When ordered YGa₀.₅In₀.₅N₂ in I4̄m2 is calculated with HSEsol, the theoretical band gap is 2.3 eV.